DFT results

1. Ag$_4$Hg$_2$Sn$_2$Se$_3$STe$_4$ [No. 8]: PBEsol mean nearest-neighbour (NN) distance of selenium for a coordination number of 4 2.636 Å, mean nearest-neighbour (NN) distance of sulfur for a coordination number of 4 2.527 Å
2. Bi$_5$S$_7$ [No. 12], neutral Bi vacancy (site 1 of 3), 36-atom host supercell, Bi-rich regime: r2SCAN+rVV10 formation enthalpy -1.1 eV